formula; symmetry; case; functional; remark; result
bare NiSi(010), in the setting Pnma, whose b is the shortest axis; -; "surface Si atom (bonded to 4 Ni and Si, and to C and B of the adsorbate; level with the adsorbate-free surface's top heavy atom) beside intact adsorbed BMe3, coverage 0.89 per nm²"; r2SCAN on r2SCAN+rVV10 geometries; "the thin slab distorts; the surface is metastable, as it has a lower form"; "Si Bader charge (ground state) 0.66 e; Bader charge on Si in the core-hole state, including the charge of the hole -0.18 e"
pristine β-Si3N4(10-10); -; "surface Si atom (bonded to 3 N; 0.1 Å below the adsorbate-free surface's top heavy atom; one of 2 alike) beside intact adsorbed CO, 0.76 nm⁻² coverage"; r2SCAN on r2SCAN+rVV10 geometries; "a bond of the surface opens; less sure, as electrons probably drifted into a level that the hole pulls down"; Bader charge on Si in the core-hole state, including the charge of the hole 2.72 e
4H-silicon carbide; -; nitrogen-germanium pair (NC–GeSi), 4H polytype, +1 charge state, Si site with 4 C neighbors at 1.89–1.90 Å and C site with 4 Si neighbors at 1.88–1.90 Å; r2SCAN meta-GGA; -; "mean QTAIM charge q(Si) of 3 atoms 2.4 Å from the centre of the defect 2.82 e; mean QTAIM charge q(C) of 3 atoms 2.4 Å from the centre of the defect -2.44 e; mean QTAIM charge q(C) of 6 atoms 3.2 Å from the centre of the defect -2.76 e; mean QTAIM charge q(C) of 3 atoms 3.9 Å from the centre of the defect -2.77 e"
Si0.5Ge0.5(100)-(2×1), with one Cl on each dimer atom; -; "surface Si atom (bonded to Si and 2 Ge, and to O of the adsorbate; 2.1 Å below the adsorbate-free surface's top heavy atom) beside reacted MoO2Cl2 (turned into Cl3MoO2 (with Cl from the slab, on Si)), coverage 0.82 per nm²"; r2SCAN on r2SCAN+rVV10 geometries; "one random arrangement of the alloy; other products may be lower"; "Si Bader charge (ground state) 1.06 e; Bader charge on Si in the core-hole state, including the charge of the hole 0.25 e"
monoclinic HfO2; P21/c; Sc on Hf's site next to Si on Hf's site, charge -1, atom: Si with 4 O at 1.63 to 1.72 Å, part of the defect; r2SCAN meta-GGA; -; net Bader charge on Si in the ground state 3.16 e